First-principles data

rhombohedral B6P (R-3m, rhombohedral) by HSE06@PBE → computed lowest direct bandgap 3.478 eV